First-principles data

non-crystalline BN:H (45 at.% B, 45 at.% N and 10 at.% H, ρ = 2.559 g/cm³) by r²SCAN+rVV10 (remark: a learned potential made the glass) => mean Z*_B 2.07 e, mean Z*_H 0.30 e, mean Z*_N -2.08 e
non-crystalline Si–O–N (37.3 at.% Si, 38.9 at.% O and 23.8 at.% N) by r²SCAN+rVV10 (remark: a learned potential made the glass; the cells have voids) => harmonic phonon specific heat at 500 K 0.965 J g⁻¹ K⁻¹, harmonic phonon specific heat at 600 K 1.03 J g⁻¹ K⁻¹
non-crystalline Ti–Si–La–O (17.9 at.% Ti, 10.3 at.% Si, 6.2 at.% La and 65.6 at.% O) by r²SCAN+rVV10 (remark: a learned potential made the glass) => mean Z*_La 4.33 e, mean Z*_O -2.26 e, mean Z*_Si 3.69 e, mean Z*_Ti 4.67 e
non-crystalline Ti–Hf–Si–Ta–O (12.5 at.% Ti, 10.2 at.% Hf, 8.3 at.% Si, 2 at.% Ta and 67 at.% O) by r²SCAN with HSE06's shift (remark: a learned potential made the glass) => calculated Eg (Tauc) 4.232 eV, refractive index at a wavelength of 633 nm 2.061
non-crystalline GeAsTeSe (atomic ratio Ge:As:Te:Se = 12:15:10:63) by r²SCAN+rVV10 (remark: a learned potential made the glass) => clamped-ion relative permittivity 7.65, static dielectric constant (electronic + ionic) 10.3
amorphous Zn56Sn44 oxide by r²SCAN+rVV10 (remark: a learned potential made the glass) => mean Z*_O -2.06 e, mean Z*_Sn 3.98 e, mean Z*_Zn 2.17 e
non-crystalline Ga–In–Sn–O (13.9 at.% Ga, 12.1 at.% In, 11.7 at.% Sn and 62.3 at.% O) by r²SCAN+rVV10 (remark: a learned potential made the glass; this method failed its lab check; its conductivities tend to be low) => κAF(100 K) 0.441 W m-1 K-1, κAF(150 K) 0.582 W m-1 K-1, κAF(200 K) 0.680 W m-1 K-1, κAF(250 K) 0.748 W m-1 K-1, κAF(400 K) 0.855 W m-1 K-1, κAF(500 K) 0.887 W m-1 K-1
amorphous In71Si29 oxide by r²SCAN+rVV10 (remark: a learned potential made the glass) => Cahill–Pohl κ_min at 300 K 0.89 W m-1 K-1, Cahill-Pohl minimum thermal conductivity at high temperature 0.99 W m-1 K-1, longitudinal elastic wave speed 4.87 km s⁻¹, shear wave velocity 2.52 km s⁻¹
non-crystalline GeSbTeSe (atomic ratio Ge:Sb:Te:Se = 11:28:30:31) by DFT (r2SCAN) (remark: a learned potential made the glass) => total dielectric constant (electronic + ionic) 26.001
non-crystalline Ti–Pb–O (29.3 at.% Ti, 6 at.% Pb and 64.7 at.% O) by r²SCAN+rVV10 (remark: a learned potential made the glass) => Cahill–Pohl κ_min at 300 K 0.97 W m-1 K-1, Cahill-Pohl minimum thermal conductivity at high temperature 1.1 W m-1 K-1, longitudinal elastic wave speed 5.17 km s⁻¹, shear wave velocity 2.71 km s⁻¹
non-crystalline Si–Sr–O (31.3 at.% Si, 3.1 at.% Sr and 65.6 at.% O) by r²SCAN+rVV10 (remark: a learned potential made the glass; this method failed its lab check; its conductivities tend to be low) => κAF(600 K) 1.03 W m-1 K-1
non-crystalline Ta–Al–O (25.8 at.% Ta, 3.9 at.% Al and 70.3 at.% O) by r²SCAN with HSE06's shift (remark: a learned potential made the glass) => calculated Eg (Tauc) 4.715 eV, refractive index at a wavelength of 633 nm 2.036